Computed values

the reaction MoO2I2* → MoO2I* + I* on Mo(110) precovered with 10.7 O per nm², 1.12 nm² cell by rev-vdW-DF2 (remark: this method missed its lab check on clean surfaces' barriers; the layer has a lower arrangement that the search missed; the barrier may be far too high, as the path may not begin at the reactant's lowest pose; the layer rearranges into a higher form than its reference, and a lower one may exist; no saddle was found on the path) => energy of the proposed path's top relative to the gas-phase reactant -2.96 eV, energy of the proposed path's top less that on the clean surface, both relative to the gas 2.97 eV